Computed values

r2SCAN+rVV10 gives orthorhombic ZrCs₂Se₃ (No. 63) a volume of 37 Å³/atom.